First-principles data

r2SCAN+rVV10 run on Y3Pd2Ag3 (Cmcm), no spin finished: V/N = 21.8 Å3/atom
DFT-r2SCAN run on Sc4SbTe3 (I4/mmm, tetragonal) finished: V/N = 25.5 Å3/atom